Within optB88-vdW//r²SCAN+rVV10, the reaction MoCl5 → MoCl4* + Cl* at a full inhibitor layer of trichloro(propyl)silane (bound by Si(nPr)Cl3 → SiC3H7* + 3 Cl*; 2.0 per nm²), less one molecule per cell, on clean (110) facet of Mo (1.54 nm² surface unit cell) (remark: not checked against measurements; the inhibitors move aside, over an unknown barrier; the reference layer relaxed to a lower form) is found to have a reaction energy to the adsorbed products, relative to the separated reactants of -5.13 eV.

the molecular O$_2$ interstitial defect in low-density a-InGaZnO$_4$ (5.53 g/cc) was studied in r2SCAN meta-GGA (remark: a learned potential made the glass; not checked against measurements, and a related check on crystals missed), where its standard deviation of the defect transition level between charge states 0 and -2 across sites neighbouring voids equals 0.24 eV, its standard deviation of the defect transition level between charge states 0 and -1 across sites neighbouring voids equals 0.33 eV and its standard deviation of the defect transition level between charge states -1 and -2 across sites neighbouring voids equals 0.25 eV.

The point defect Co$_{i}$ in baddeleyite-type HfO$_2$ (charge +1, spin 1, about Ci symmetry, nucleus: O with 4 Hf at 2.16 to 2.26 Å, 3.1 Å from the atom with the most spin, mean of 2 alike) was studied in r²SCAN on HSE06 geometries (remark: in a test radical the isotropic part was over 25% off the all-electron value), where its isotropic ¹⁷O hyperfine constant A$_{iso}$ equals 0.77 MHz and its anisotropic ¹⁷O hyperfine coupling constant b (A∥ = a + 2b) equals -0.26 MHz.

Within HSE06 hybrid DFT, the point defect Ar$_{i}$ in ordered In$_{0.125}$Al$_{0.875}$N (No. 8) (ordered alloy) (remark: the carriers may be the host's own; a lower state may be missing; this method missed its lab check) is found to have a highest stable charge q of 2 e and a minimum stable charge q$_{min}$ of 0.00 e.

Tetrakis(dimethylamido)hafnium adsorbed on a full inhibitor layer of butylphosphonic acid (bound by BuPO3H2 + OH* → PC4H10O3* + H2O; 5.4 per nm²), less one molecule per cell, on amorphous Al2O3 with 7.2 OH per nm² (1.11 nm² cell) was studied in r²SCAN+rVV10 (remark: not checked against measurements; one patch of a glass that a learned potential made; the reference layer relaxed to a lower form; the slab has a lower form), where its non-dissociative adsorption energy (negative if bound) equals -0.91 eV.

an extra O atom in amorphous W36Si14N50 (in one cell, at the most stable site, with nearby atoms Si 1.63, W 2.02, W 2.21 Å away, without zero-point energy) was studied in r2SCAN meta-GGA (remark: not checked against measurements; a learned potential made the glass), where its incorporation energy per atom at the most stable site (triplet O$_2$ gas reference) equals -4.37 eV.

Within ωB97X-D3(BJ), gaseous MoF5Cl (name: chloropentafluoromolybdenum) is found to have a centre-to-ligand Mo–F distance of 1.820 Å, an internuclear separation R(Mo–Cl) of 2.239 Å, a Cl-Mo-F bond angle (min.) of 91 deg, a largest Cl–Mo–F bond angle of 180 deg, a smallest ∠(F–Mo–F) of 89 deg and a maximum F-Mo-F angle of 177 deg.

Within r2SCAN meta-GGA, an N atom (bonded to 5 Ti at 2.05 to 2.17 Å; 3.5 Å from the defect's centre; in the electrode's outer plane) at Al on Hf's site (3.1 Å into the amorphous HfO2 from the electrode's outer plane) in a stack of amorphous HfO$_2$ layer between (001)-oriented TiN electrodes with an additional 5.2 oxygen atoms per square nanometre (remark: one small model of the interface; the stack has a lower, rebuilt form; includes a wider rearrangement of the stack) is found to have a Bader charge on N in the ground state of -1.67 e.

Within r²SCAN+rVV10, an isolated AlN(0001) slab of 6 cation planes built from the P6_3mc wurtzite phase (4 H⁺ on the negative surface balanced by as many OH⁻ on the positive surface, adsorbed in a 33 Å² (2×2) cell) (remark: not checked against measurements; unsure, as the film's gap is nearly or fully closed in r2SCAN+rVV10; rough) is found to have a triplet energy relative to the singlet of 1.2 eV.

WCl5 adsorbed on a full inhibitor layer of bis(dimethylamino)dimethylsilane (bound by SiMe2(NMe2)2 → SiC4H12N* + C2H6N*; 1.3 per nm²) on clean (110) facet of W (1.48 nm² surface unit cell) was studied in rev-vdW-DF2//r²SCAN+rVV10 (remark: not checked against measurements; it binds more strongly between the inhibitors; the adsorbed precursor is ionized, so this holds only at about one per cell), where its non-dissociative adsorption energy (negative if bound) equals -1.19 eV.

Within r2SCAN meta-GGA, a Si_2O≡Si• defect near the interface of the La-doped HfO$_2$/SiO$_2$/Si(001) stack (distance from interface 4 0.4 Å, within Si, underside (001) face adjoining SiO$_2$) (remark: one site in one model; shallow levels aren't counted) is found to have a thermodynamically stable charge state across the entire band gap of Si of 0.00 e.

Pb on In's site in bixbyite In2O3 (Ia-3) (on the 24d site with 6 O neighbours at a mean 2.19 Å) was studied in HSE06 hybrid DFT, where its shortest Pb–O bond length, q = +1 equals 2.13 Å and its distance of the Pb atom from the lattice site, charge +1 equals 0.01 Å.

A Cl atom (in Cl2Nb; bonded to Nb; one of 2 alike) of reacted NbCl5 (split into Cl2Nb (on Si) and 3 × Cl (on Si)) on adsorbate-free Si(100) with buckled Si-Si dimers in a p(2×2) arrangement (surface concentration Γ = 0.85 nm⁻²) was studied in r²SCAN on r²SCAN+rVV10 geometries (remark: other products may be lower), where its Bader charge on Cl in the ground state equals -0.49 e and its peak-to-peak variation of the initial-state chlorine 2p3/2 shift among like atoms equals 0.33 eV.

Within rev-vdW-DF2//r²SCAN+rVV10, the reaction Hf(NMe2)4 → Hf(NMe2)3* + NMe2* (Hf(NMe2)4 = tetrakis(dimethylamido)hafnium) at a full inhibitor layer of ethanol (bound by EtOH → C2H5O* + ½ H2; 5.7 per nm²), less one molecule per cell, on clean (0001) facet of Ru (1.57 nm² surface unit cell) (remark: not checked against measurements; a product has no bond to the surface, and might desorb; the inhibitors move aside, over an unknown barrier) is found to have a reaction energy to the adsorbed products, relative to the separated reactants of -0.48 eV.

the dissociation of adsorbed CoHCl into adsorbed CoCl and H on the Al/Co-terminated CoAl(110) surface was studied in harmonic transition-state theory on r²SCAN+rVV10//rev-vdW-DF2 (remark: the same calculation in rev-vdW-DF2 missed its lab check on barriers; the energy of spin polarization is rev-vdW-DF2's; the program warned about an electronic state; may be too high, as its change with spin is borrowed; the slab's lower magnetic state isn't used), where its log10 of the rate constant of the forward reaction in s⁻¹ at 200 °C equals 12.9, its log10 of the rate constant of the forward reaction in s⁻¹ at 300 °C equals 13.0, its log10 of the rate constant of the forward reaction in s⁻¹ at 400 °C equals 13.0 and its log10 of the reverse rate constant in s⁻¹ at 300 °C, per site at unit coverages equals 9.7.

Within harmonic transition-state theory on r²SCAN+rVV10//rev-vdW-DF2, CCHCH$_2$CCCH$_2$CH$_2$CO* + O* -> CCHCHCCCH$_2$CH$_2$CO* + OH* on Ir (211) (remark: the same calculation in rev-vdW-DF2 missed its lab check on barriers) is found to have a log₁₀(k$_1$/s⁻¹), forward step, per site with θ = 1 for each adsorbed reactant, T = 200 °C of -0.6, a log₁₀(k$_1$/s⁻¹), forward step, per site with θ = 1 for each adsorbed reactant, T = 300 °C of 1.7, a log₁₀(k$_1$/s⁻¹), forward step, per site with θ = 1 for each adsorbed reactant, T = 400 °C of 3.4 and a log10 of the reverse rate constant in s⁻¹ at 300 °C, per site at unit coverages of -1.4.

The reaction HfCl4 → HfCl3* + Cl* at a full inhibitor layer of acetylacetone (enol) (bound by Hacac + OH* → C5H7O2* + H2O; 2.8 per nm²) on Cu$_2$O(100) with a bridging OH density of 5.6 nm⁻², as a model of the native oxide on Cu (1.43 nm² surface unit cell) was studied in HSE06-D3(BJ)//r²SCAN+rVV10 (remark: not checked against measurements; from a constrained structure, not a true saddle; the top may be a constrained point on the way into the layer), where its apparent activation energy relative to the separated reactants equals 0.00 eV and its transition-state energy difference between the inhibited and uninhibited surfaces (inhibited − uninhibited, each at its best site) equals 1.27 eV.

the aqueous reaction H2O2 + Si(OH)(GeH3)3 → H2O + Si(OH)(GeH3)2(OGeH3) (undissociated molecules at 1 mol/L in pure water, no explicit solvent) was studied in r²SCAN-D4/SMD//B3LYP-D4 (remark: checked against only a few measurements), where its Gibbs free energy change for the reaction at 25 °C equals -434.9 kJ/mol.

An O atom (in C2H4O2; bonded to C, and to Si of the surface) of reacted acetic acid (turned into C3H7O2 (with CH3 from the slab, on Si)) on amorphous SiO$_2$ with 4.1 Si-CH$_3$ groups/nm² (surface concentration Γ = 0.69 nm⁻²) was studied in r²SCAN on r²SCAN+rVV10 geometries (remark: one small patch, and a learned potential made the glass; other products may be lower), where its Bader charge on O in the ground state equals -1.40 e, its Q$_{Bader}$ of O (final state, incl. core-hole charge) equals -0.79 e and its adsorbate Bader electron gain in the core-hole state (overstates charge transfer) equals 0.36.

The initial uptake of MoCl5 after the inhibitor acetylacetone (enol) (100 Pa; a layer with a one-molecule gap in each cell wherever it stays) on bare Mo(110) vs. AlN(0001) with θ(NH$_2$) = 0.75 and θ(NH$_3$) = 0.25 per top Al atom (precursor pressure of 10 Pa) was studied in transition-state theory on rev-vdW-DF2//r²SCAN+rVV10 (no better than guessing on published processes) (remark: this method missed its lab check on sticking probabilities; first steps on ideal surfaces, not a film's selectivity; this approach missed its lab check on selectivity; uptake on AlN may be too low; uptake on Mo(110) may be too high), where its log10 of the Mo(110)/AlN uptake rate ratio at 250 °C equals 4.6 and its log10 of the Mo(110)/AlN uptake rate ratio at 400 °C equals 4.7.

Within rev-vdW-DF2, TiCl$_4$/Pt(111), clean surface (adsorbed without dissociation, 0.94/nm²) is found to have a shortest interfacial Ti-Pt bond, adsorbate Ti to substrate Pt of 2.38 Å.

brookite TiO$_2$ with 1 Zn substituting for Ti and 1 O vacancy per 8 formula units (most favorable arrangement found, P1 symmetry, no external stress) was studied in HSE06 on r²SCAN+rVV10 geometries (remark: not checked against measurements; the brookite cell's phonons weren't tested), where its calculated electronic band gap equals 4.0 eV.

Within transition-state theory on r²SCAN+rVV10, isopropoxodimethylaluminium adsorbed on a full inhibitor layer of acetylacetone (enol) (bound by Hacac → C5H7O2* + ½ H2; 2.7 per nm²) on clean (111) facet of Cu (1.48 nm² surface unit cell) (remark: not checked against measurements; the inhibitors move aside, over an unknown barrier; with estimated vibrations) is found to have an Arrhenius activation energy of molecular desorption at 250 °C of 1.34 eV, a log10(ν$_{des}$ / s⁻¹) for desorption of the intact molecule at 250 °C of 18.6, a decadic logarithm of the molecular desorption rate constant in s⁻¹ at 150 °C of 2.5, a decadic logarithm of the molecular desorption rate constant in s⁻¹ at 250 °C of 5.6 and a decadic logarithm of the molecular desorption rate constant in s⁻¹ at 350 °C of 7.7.

A Ga atom (bonded to 4 O; 3.72 Å from the defect) at an O vacancy holding one H (charge +1; as H on metal; the missing O was bonded to 3 Ga; nearest metals Ga at 1.7 Å, Ga at 1.9 Å, Ga at 2.1 Å, Ga at 3.3 Å and Ga at 3.4 Å) in amorphous Ga2O3 was studied in r2SCAN meta-GGA (remark: not checked against measurements; a learned potential made the glass; without the cell's charged background, about 0.2 eV higher per unit of positive charge; with the core hole its sign may differ), where its initial-state Ga 1s core-level shift (CLS) from the mean Ga binding energy in the defect-free film equals 0.10 eV and its Ga 1s binding energy shift in the initial-state approximation, relative to the same atom without the defect equals -0.37 eV.